Calculations on Cu₃Rh on Ir(111) with VASP (RPBE) yield a centre of gravity of the d band of -2.08 eV, a minimum energy change for swapping with a second-layer atom of 0.23 eV, an ORR overpotential of 1.47 V and a hydrogen evolution reaction (HER) overpotential of 0.19 V.

With RPBE, we obtain for the Pt(111)-supported Au layer a centre of gravity of the d band of -3.37 eV, a minimum energy change for swapping with a second-layer atom of 0.32 eV and a deviation of OH above the scaling line of 0.06 eV.

Calculations on Pd₃Au/Ir(111) (ε = +1.5%, T = 120 °C) with VASP (RPBE) yield a centre of gravity of the d band of -1.94 eV, a minimum energy change for swapping with a second-layer atom of 1.00 eV, a frequency of the M–CO stretching mode for atop-bound CO of 418 cm^-1 and a ν(C–O) of atop CO of 2065 cm^-1.

With our DFT code (PBE), we obtain for Pd₃Au on Ru(0001) a centre of gravity of the d band of -2.32 eV, a minimum energy change for swapping with a second-layer atom of 1.39 eV, a deviation of OH above the scaling line of -0.03 eV, an ORR overpotential of 0.770 V and a hydrogen evolution reaction (HER) overpotential of 0.15 V.

With VASP (RPBE), we obtain for the Rh(111)-supported Ir layer a centre of gravity of the d band of -2.04 eV, a minimum energy change for swapping with a second-layer atom of -0.01 eV, a deviation of OH above the scaling line of 0.10 eV, an ORR overpotential of 0.915 V and a hydrogen evolution reaction (HER) overpotential of 0.17 V.

With our DFT code (PBE), we obtain for Pt3Sn/Re/Ir(111) at +2% strain, 50 °C a centre of gravity of the d band of -3.01 eV, a minimum energy change for swapping with a second-layer atom of 1.28 eV, an adsorption energy of CO of -0.942 eV, a frequency of the M–CO stretching mode for atop-bound CO of 436 cm^-1 and a ν(C–O) of atop CO of 2049 cm^-1.

Calculations on Pt/Re/Ru(0001) at −0.2% strain, 190 °C with RPBE yield a centre of gravity of the d band of -2.97 eV, a minimum energy change for swapping with a second-layer atom of 0.27 eV and an adsorption energy of CO of -0.913 eV.

Calculations on Pt3Sn/Pt(111), 100 °C with VASP (RPBE) yield a centre of gravity of the d band of -2.09 eV, a minimum energy change for swapping with a second-layer atom of 0.31 eV, a frequency of the M–CO stretching mode for atop-bound CO of 492 cm^-1, a desorption temperature (Td) of 347 K and a fractional coverage of CO of 0.28 ML.